{"compound": "chalcopyrite magnesium silicon arsenide", "space_group": "I-42d", "method": "MS2", "CBM effective mass [m_0]": 0.35}